First-principles data

BaRh2O4 (Pmmn)
functional: r2SCAN meta-GGA
B0: 131 GPa

Sc8CO3S3 (R-3m)
functional: r2SCAN meta-GGA
B0: 125 GPa